Simulation summary

Formula; System; Theory; Remark; 0 K dissociation energy [eV]
gas-phase dissociation Ru(allyl)Br(CO)3⁺ → RuBr(CO)3 + allyl⁺; -; ωB97M-V//ωB97X-D3(BJ); not checked against measurements; 2.27
NH2⁻ + MoO2 fragmentation channel of gas-phase MoO2(NH2)⁻; -; ωB97M-V//ωB97X-D3(BJ); not checked against measurements; 5.23
gas-phase dissociation HNEtMe⁺ → CH3NHCHCH3⁺ + H; parent molecule: ethylmethylamine; ωB97M-V//ωB97X-D3(BJ); not checked against measurements; 1.05
gas-phase dissociation Al(nPr)Cl⁻ → AlCl⁻ + nPr; -; ωB97M-V//ωB97X-D3(BJ); not checked against measurements; 2.72
gas-phase dissociation GeMe3(OH)⁺ → GeMe3 + OH⁺; -; ωB97M-V//ωB97X-D3(BJ); not checked against measurements; 8.37
gas-phase dissociation ZrEtCl⁺ → ZrEt⁺ (rearranged) + Cl; -; ωB97M-V//ωB97X-D3(BJ); not checked against measurements; 4.77
bond cleavage in isolated Rh(NH2)3⁻ giving Rh(NH2)2⁻ + NH2; -; ωB97M-V//ωB97X-D3(BJ); "not checked against measurements; a ground state's spin is unsure"; 2.16
the gas-phase dissociation Mo(NtBu)Br⁻ → Mo(NtBu)⁻ + Br; -; ωB97M-V//ωB97X-D3(BJ); not checked against measurements; 4.93